Computed values

formula	symmetry	functional	bulk modulus [GPa]
tetragonal Ba3Al2O6	I4/mmm	MACE-MPA-0 (machine-learned potential)	99